1. F_i in amorphous InGaZnO$_4$, at a site where it rests at charge -1 as a fluoride ion, with F bonded to Zn at 2.08 Å, In at 2.20 Å, Zn at 2.39 Å, Zn at 2.50 Å, Fermi level at the conduction band minimum, against ½F2: r2SCAN meta-GGA (remark: a learned potential made the glass; not checked against measurements; one site in one model) formation energy in charge state -1 -3.17 eV